DFT results

Ge2Si in P-3m1, #164, neutral vacant Ge site (VGe) (next to 3 Ge and 1 Si), Ge-rich environment, 24 atoms per supercell
functional: r2SCAN+rVV10
remark: doubtful
defect formation energy: 2.76 eV

Li2UMo2O10 in P-1, neutral O vacancy (site 1 of 5), 30-atom cell, from the pure elements
functional: DFT (PBEsol)
defect formation energy: 4.95 eV

WRh7 in Fm-3m, #225, neutral vacant Rh site (VRh) (next to 12 Rh), Rh-rich environment, 32 atoms per supercell
functional: r2SCAN+rVV10
remark: doubtful: it includes the strain energy of another functional's geometry
defect formation energy: 2.07 eV

Ta2AlC MAX phase in P63/mmc, #194, neutral H in an interstitial position (H_i), relative to the pure elements, supercell of 32 atoms
functional: MACE-MPA-0 (machine-learned potential)
defect formation energy: 0.03 eV